Calculated properties

compound	system	functional	remark	isotropic ¹⁷O hyperfine coupling [MHz]	principal ¹⁷O hyperfine value (smallest in size) [MHz]	principal ¹⁷O hyperfine value (middle in size) [MHz]	principal ¹⁷O hyperfine value (largest in size) [MHz]
amorphous phase of InGaZnO₄ (270 K/ps quench)	O atom (neighbours Zn at 1.96 Å (which has 4 O), Zn at 2.04 Å (4 O), In at 2.14 Å (5 O), In at 2.31 Å (4 O); 5.13 Å from the defect) at an O vacancy holding one H (charge 0; as H on metal; the missing O was bonded to 2 In and 1 Ga; nearest metals Ga at 1.7 Å, In at 2.3 Å, In at 3.3 Å, Ga at 3.5 Å and Zn at 3.7 Å)	DFT-r2SCAN	not checked against measurements; a learned potential made the glass; this form is never the stable one in HSE06	-83.0	-70.0	-70.0	-109
amorphous Ga-Zn mixed oxide with a molar Ga-to-Zn ratio of 5:1	O atom (neighbours Ga at 1.81 Å (which has 4 O), Zn at 1.90 Å (4 O), Zn at 1.97 Å (5 O); 2.46 Å from the defect) at an O vacancy holding two H (charge +1; as unbonded H and H on metal; the missing O was bonded to 3 Ga; nearest metals Ga at 1.7 Å, Ga at 2.1 Å, Ga at 2.5 Å, Ga at 3.0 Å and Ga at 3.4 Å)	HSE06 on r2SCAN geometries	a learned potential made the glass; this form is never the stable one in HSE06	-18.9	-9.5	-9.5	-37.8
amorphous In-Ga-Zn-O (In:Ga:Zn = 4:2:3)	O atom (neighbours In at 2.11 Å (which has 5 O), In at 2.11 Å (6 O), In at 2.14 Å (4 O); 2.98 Å from the defect) at an O vacancy (charge +1; the missing O was bonded to 3 In; nearest metals In at 1.9 Å, In at 2.2 Å, In at 2.3 Å, Ga at 3.0 Å and Zn at 3.1 Å)	HSE06 on r2SCAN geometries	not checked against measurements; a learned potential made the glass; it may ionize in a larger cell; this form is never the stable one in HSE06	-56.7	-46.8	-47.2	-76.0
amorphous Ga-Zn mixed oxide with a molar Ga-to-Zn ratio of 1:1	O atom (neighbours Ga at 1.90 Å (which has 4 O), Ga at 1.91 Å (4 O), Ga at 1.94 Å (3 O); 5.8 Å from the defect) at an O vacancy holding one H (charge 0; as H on metal; the missing O was bonded to 1 Ga and 3 Zn; nearest metals Zn at 2.0 Å, Zn at 2.0 Å, Ga at 2.0 Å, Zn at 2.1 Å and Zn at 3.6 Å)	HSE06 on r2SCAN geometries	not checked against measurements; a learned potential made the glass; this form is never the stable one in HSE06	-76.8	-68.9	-69.1	-92.4
amorphous In-Ga-Zn-O (In:Ga:Zn = 1:3:6)	O atom (neighbours Ga at 1.87 Å (which has 3 O), Zn at 1.99 Å (4 O), Zn at 2.07 Å (4 O), In at 2.50 Å (6 O); 1.61 Å from the defect) at an O vacancy (charge +1; the missing O was bonded to 2 Ga and 1 Zn; nearest metals Ga at 1.1 Å, Ga at 2.1 Å, Zn at 2.4 Å, Zn at 3.1 Å and Zn at 3.6 Å)	HSE06 on r2SCAN geometries	not checked against measurements; a learned potential made the glass; this form is never the stable one in HSE06	-36.0	-19.8	-20.3	-68.0
amorphous In-Ga mixed oxide with a molar In-to-Ga ratio of 2:1	O atom (neighbours Ga at 1.85 Å (which has 4 O), Ga at 1.86 Å (3 O), In at 2.14 Å (5 O); 3.01 Å from the defect) at an O vacancy (charge +1; the missing O was bonded to 1 In and 2 Ga; nearest metals Ga at 2.1 Å, Ga at 2.5 Å, In at 2.6 Å, In at 3.3 Å and Ga at 3.3 Å)	DFT-r2SCAN	not checked against measurements; a learned potential made the glass; it may ionize in a larger cell; this form is never the stable one in HSE06	-71.4	-65.5	-65.9	-82.8
amorphous In-Ga-Zn-O (In:Ga:Zn = 3:2:1)	O atom (neighbours Ga at 1.88 Å (which has 4 O), In at 2.30 Å (6 O), In at 2.36 Å (6 O), In at 2.54 Å (6 O); H at 2.13 Å; 2.13 Å from the defect) at interstitial H (charge 0; as H on metal; nearest metals Ga at 1.9 Å, In at 2.4 Å, In at 2.5 Å, In at 2.6 Å and Ga at 2.9 Å)	HSE06 on r2SCAN geometries	a learned potential made the glass; this form is never the stable one in HSE06	-33.0	-1.0	-2.0	-95.0
amorphous In-Ga oxide (In:Ga = 1:2)	O atom (neighbours Ga at 1.86 Å (which has 3 O), Ga at 1.89 Å (4 O), In at 2.20 Å (6 O); 3.07 Å from the defect) at an O vacancy (charge +1; the missing O was bonded to 4 Ga; nearest metals Ga at 1.9 Å, Ga at 2.3 Å, Ga at 2.3 Å, Ga at 2.4 Å and Ga at 3.2 Å)	HSE06 on r2SCAN geometries	not checked against measurements; a learned potential made the glass; this form is never the stable one in HSE06	-30.3	-17.9	-18.3	-54.7
amorphous In-Ga-Zn-O (In:Ga:Zn = 2:1:1)	O atom (neighbours Zn at 2.07 Å (which has 4 O), In at 2.10 Å (5 O), In at 2.11 Å (5 O), In at 2.40 Å (6 O); 3.09 Å from the defect) at an O vacancy (charge +1; the missing O was bonded to 3 In and 1 Zn; nearest metals In at 2.1 Å, Zn at 2.2 Å, In at 2.2 Å, In at 2.6 Å and Ga at 3.3 Å)	DFT-r2SCAN	not checked against measurements; a learned potential made the glass; it may ionize in a larger cell; this form is never the stable one in HSE06	-54.1	-46.8	-46.9	-68.8
amorphous In-Ga-Zn-O (In:Ga:Zn = 1:3:2)	O atom (neighbours Ga at 1.84 Å (which has 4 O), Ga at 1.88 Å (3 O), Ga at 2.18 Å (5 O); 2.96 Å from the defect) at an O vacancy (charge +1; the missing O was bonded to 3 Ga; nearest metals Ga at 1.7 Å, Ga at 1.9 Å, Ga at 2.2 Å, Ga at 3.4 Å and Ga at 3.5 Å)	HSE06 on r2SCAN geometries	not checked against measurements; a learned potential made the glass; this form is never the stable one in HSE06	-45.2	-27.0	-27.1	-81.6
amorphous In-Ga-Zn-O (In:Ga:Zn = 4:1:1)	O atom (neighbours Zn at 1.94 Å (which has 4 O), Zn at 1.95 Å (4 O), In at 2.10 Å (5 O), In at 2.38 Å (6 O); 2.38 Å from the defect) at interstitial H (charge 0; as H on metal; nearest metals Zn at 2.0 Å, In at 2.2 Å, Zn at 2.6 Å, In at 2.8 Å and In at 3.1 Å)	DFT-r2SCAN	a learned potential made the glass; the structure isn't a minimum in HSE06; this form is never the stable one in HSE06	-17.9	0.6	0.6	-54.8
amorphous In-Ga-Zn oxide (In:Ga:Zn = 2:3:1)	O atom (neighbours Ga at 1.90 Å (which has 4 O), Zn at 2.03 Å (4 O), Ga at 2.03 Å (5 O), In at 2.19 Å (5 O); 2.37 Å from the defect) at an O vacancy (charge +1; the missing O was bonded to 1 In and 2 Ga; nearest metals Ga at 1.8 Å, In at 2.1 Å, Ga at 2.6 Å, Ga at 3.4 Å and Ga at 3.7 Å)	DFT-r2SCAN	not checked against measurements; a learned potential made the glass; this form is never the stable one in HSE06	-88.0	-81.0	-81.0	-103
amorphous In-Ga mixed oxide with a molar In-to-Ga ratio of 1:5	O atom (neighbours Ga at 1.80 Å (which has 3 O), Ga at 1.91 Å (5 O), In at 2.28 Å (6 O); 2.0 Å from the defect) at an O vacancy (charge +1; the missing O was bonded to 3 Ga; nearest metals Ga at 1.7 Å, Ga at 1.9 Å, Ga at 2.2 Å, Ga at 3.4 Å and Ga at 3.5 Å)	DFT-r2SCAN	not checked against measurements; a learned potential made the glass; this form is never the stable one in HSE06	-39.6	-25.9	-26.4	-66.5
amorphous In-Ga-Zn oxide (In:Ga:Zn = 1:4:1)	O atom (neighbours Ga at 1.82 Å (which has 4 O), Ga at 1.93 Å (3 O), In at 2.18 Å (5 O); 3.2 Å from the defect) at an O vacancy (charge +1; the missing O was bonded to 1 In and 3 Ga; nearest metals Ga at 1.8 Å, Ga at 2.1 Å, Ga at 2.5 Å, In at 2.5 Å and Ga at 3.2 Å)	DFT-r2SCAN	not checked against measurements; a learned potential made the glass; this form is never the stable one in HSE06	-60.8	-47.7	-48.3	-86.3
amorphous Ga2O3	O atom (neighbours Ga at 1.87 Å (which has 3 O), Ga at 1.95 Å (5 O), Ga at 1.95 Å (4 O); 1.91 Å from the defect) at an O vacancy holding one H (charge 0; as H on metal; the missing O was bonded to 3 Ga; nearest metals Ga at 1.2 Å, Ga at 1.8 Å, Ga at 2.5 Å, Ga at 3.1 Å and Ga at 3.2 Å)	DFT-r2SCAN	not checked against measurements; a learned potential made the glass; this form is never the stable one in HSE06	-35.6	-20.2	-20.5	-66.1
amorphous In-Ga oxide (In:Ga = 3:1)	O atom (neighbours In at 2.03 Å (which has 4 O), In at 2.07 Å (5 O), In at 2.20 Å (6 O); 2.48 Å from the defect) at an O vacancy (charge +1; the missing O was bonded to 2 In and 1 Ga; nearest metals Ga at 1.8 Å, In at 2.1 Å, In at 2.7 Å, In at 2.9 Å and In at 3.7 Å)	LAK on r2SCAN geometries	not checked against measurements; a learned potential made the glass; this form is never the stable one in HSE06	-28.3	-19.2	-19.9	-45.9